[PBEsol+DMFT] MnInCd (Pmmm), on the lattice of MnInAl: maximum dynamically screened moment of a d shell in the paramagnetic state = 2.360 μB, maximum equal-time d-shell moment = 2.835 μB
[MACE-MPA-0 (machine-learned potential)] AuNiTi2 (P4mm, tetragonal), biaxial ε∥ = +2.4%, (100) plane: lowest Γ-point phonon frequency excluding acoustic modes (imaginary reported as negative) = 105.7 1/cm
[MS-B86bl] Mg3BeS4 (I-42m, tetragonal): formation energy from the elements = -1.32 eV per atom
[HSE03+SOC] ZrGa2Al (I-4m2): DOS within ~0.2 eV of EF = 0.263 states/eV per atom, Fermi-surface average of vF = 7.871 10⁵ m/s
[r2SCAN] hcp Ir (P63/mmc): DOS within ~0.2 eV of EF = 1.156 states/eV per atom, G_VRH = 153.6 GPa, VRH Young's modulus = 405.6 GPa, second-order elastic constant C11 = 643.4 GPa, second-order elastic constant C12 = 220.5 GPa, second-order elastic constant C13 = 253.0 GPa; vs observed: Ir (Fm-3m): Young's modulus 527 GPa (dynamic); Ir (fcc, Fm-3m): shear modulus 210 GPa
[SG4] Zn4Cu3Au (P4/mmm, tetragonal): formation energy from the elements = -0.13 eV per atom
[r2SCAN] KHSe (R3m, rhombohedral): B0 = 14 GPa
[HISS] tetrataenite (FeNi) (remark: doubtful: the cell isn't fully relaxed): calculated electronic band gap = 0.00 eV
[HSEsol] MgPdCuGe (F-43m): calculated electronic band gap = 0.00 eV
[r2SCAN] Rb2PdF3Br (Amm2) (remark: doubtful): orientationally averaged effective hole mass (harmonic average) = 2.391 m_0
[PBEsol+SOC] Al4AgCuIr2 (C222, orthorhombic): DOS within ~0.2 eV of EF = 0.086 states/eV per atom
[HSE06] TiRu2RhAl2 (Cmmm): Debye temperature from elastic wave velocities = 538.6 K
[BEEF-vdW] CoSi2Al6 (P-62m, hexagonal), fixed CoGa2Al6 cell: calculated electronic band gap = 0.00 eV
[vdW-DF2] ordered Zr0.5Ti0.5Se2 (P2/m, monoclinic), biaxial ε∥ = +3%, (100) plane: strain energy per atom = 16.83 meV per atom, average of the two in-plane principal stresses (tension taken as positive) = 3.149 GPa
[r2SCAN] AgInGeTeS3 (P1): mean high-frequency relative permittivity = 6.506, directionally averaged long-wavelength refractive index = 2.551
[PBEsol] Zn3BeTe4 (I-42m, tetragonal), biaxial ε∥ = +1%, (001) plane: calculated electronic band gap = 1.71 eV